The (110) surface of IrSr2 (space group #225) (10.1 Å film) was studied in rev-vdW-DF2 (remark: doubtful: it includes the strain energy of another functional's geometry), where its surface formation energy equals 0.76 J/m^2.

A P_Mg center in VMgO3 (space group #63) (1 in 6) was studied in SOGGA, where its M_tot per cell equals 6.999 Bohr magnetons and its highest spin magnetic moment among all atomic sites equals 1.805 Bohr magnetons.

The (101) surface of Fe2ThGe2 (space group #139) (11.3 Å film) was studied in rVV10, where its electronic DOS in a window of about ±0.2 eV centered on the Fermi energy equals 0.908 states/eV per atom, its spin polarization around the Fermi energy equals -27.26 % and its highest spin magnetic moment among all atomic sites equals 2.004 Bohr magnetons.

Within HSE06, the (100) surface of GaZnAu2La (space group #119) (6.5 Å film) (remark: doubtful: it includes the strain energy of another functional's geometry) is found to have a surface formation energy of 1.07 J/m^2.

Within HSE06, a neutral V_Al center in Al2Pt4ScY (space group #187) (32-atom cell, from the pure elements) (remark: doubtful: it includes the strain energy of another functional's geometry) is found to have a formation energy of 3.13 eV.

The (001) surface of InMoO4 (space group #14) (3.6 Å film) was studied in PBEsol (remark: doubtful: differences from other cells or methods may come from unequal k-meshes, smearings or other settings), where its highest spin magnetic moment among all atomic sites equals 0.461 Bohr magnetons.

The (010) surface of AlCu3Ti2 (space group #65) (12.7 Å film) was studied in TASK (remark: doubtful), where its electron work function equals 3.53 eV.

Within PBEsol, a neutral Pd_As center in PdLa2As (space group #63) (32-atom cell, from the pure elements) is found to have a formation energy of 2.26 eV.

Within PBEsol, the (110) surface of IrPtGe4 (space group I41/amd) (8.4 Å film) is found to have an electron work function of 4.83 eV.

A neutral Sb_i center in In2Ti5Sb (space group #139) (32-atom cell, from the pure elements) was studied in HSE06 (remark: doubtful: it includes the strain energy of another functional's geometry), where its formation energy equals 3.78 eV.

Within SOGGA, the (110) surface of Al5Ni2Pt2Rh (space group #123) (8.3 Å film) (remark: doubtful: it includes the strain energy of another functional's geometry) is found to have a surface formation energy of 1.74 J/m^2.

Within PBEsol, a Zr_Nb center in foordite Nb2SnO6 (25% Zr) (remark: doubtful: the moment doesn't fit the electron count, so bands are partly filled on this k-mesh) is found to have a M_tot per cell of 0.875 Bohr magnetons and a highest spin magnetic moment among all atomic sites of 0.125 Bohr magnetons.

An Ag_Hf center (8-fold site) in Hf5Ge3 (space group #193) (1 in 20) was studied in r2SCAN, where its electronic DOS in a window of about ±0.4 eV centered on the Fermi energy equals 0.491 states/eV per atom.

A (100) slab of Ni7Pd5 (about 12 Å thick ({10-12} on the underlying hexagonal axes), with Fe for the outermost Pd) was studied in r2SCAN, where its electronic DOS in a window of about ±0.2 eV centered on the Fermi energy equals 0.876 states/eV per atom, its spin polarization around the Fermi energy equals -70.10 % and its highest spin magnetic moment among all atomic sites equals 3.256 Bohr magnetons.

BiPd8Pt2 (space group #12) was studied in optPBE-vdW, where its electronic DOS in a window of about ±0.4 eV centered on the Fermi energy equals 1.243 states/eV per atom.

Within SevenNet-l3i5 (machine-learned potential), ordered NiGe0.5Si0.5 (space group #11) is found to have a lowest optical-branch frequency at the BZ center (negative for an imaginary mode) of 111.9 cm⁻¹.

A neutral V_Si center (site 8 of 8) in ordered Si0.5Ge0.5 (space group #160) (48-atom cell, Si-rich) was studied in r2SCAN (remark: doubtful), where its formation energy equals 2.84 eV.

Within r2SCAN0, a neutral Cs_Rb center in AuRbCsP (space group #40) (32-atom cell) is found to have a calculated largest gap near EF of 2.393 eV and a calculated E_LUMO − E_HOMO of 2.393 eV.

GaNaK2H6 (space group #225) was studied in SG4 (remark: doubtful: the cell and its end members may not have kept one structure), where its mixing enthalpy with respect to Fm-3m K3GaH6 and Fm-3m Na3GaH6 equals -72.46 meV atom⁻¹.

ZnSe (space group #5) was studied in rev-vdW-DF2, where its mass density equals 5.729 g/cm^3, its mean nearest-neighbor separation equals 2.506 angstrom and its average distance d_avg from Zn to the 2 nearest atoms equals 2.506 angstrom. Measurements on ZnSe (cubic, F-43m) find a density of 5.266 g/cm³ (300 K).

Within r2SCAN+SOC, the (010) surface of IrY2Si2 (space group #12) (8.3 Å film) (remark: doubtful: it includes the strain energy of another functional's geometry) is found to have a surface formation energy of 1.76 J/m^2.

Within BEEF-vdW, Mo4WNb2 (space group #160) is found to have an electronic DOS in a window of about ±0.4 eV centered on the Fermi energy of 0.529 states/eV per atom.

SnZrS4 (space group #74) was studied in HSE06@PBE, where its calculated bandgap energy equals 1.16 eV.

Within HISS, MnNaRb2H6 (space group #164) (remark: doubtful: the result may have an error that comes from the set-up or the analysis) is found to have a highest spin magnetic moment among all atomic sites of 1.765 Bohr magnetons.